Formula & Case & Theory & Remark & Segregation energy from the eighth atomic layer to the second atomic layer (a fourfold site next to two anions) (negative if favourable) [eV] & Segregation energy from the eighth atomic layer to the second atomic layer (a threefold site next to one anion) (negative if favourable) [eV] \\
\hline
bare GaAs (001) slab with a c(4×4)β surface reconstruction & neutral Se atom on As's site, 1.28 nm² supercell & HSE06-D3(BJ)//r2SCAN+rVV10 & r2SCAN+rVV10 missed its lab check; may include the trapping of the dopant's carrier; the dopant has lost some of that site's bonds & -0.39 & -0.98 \\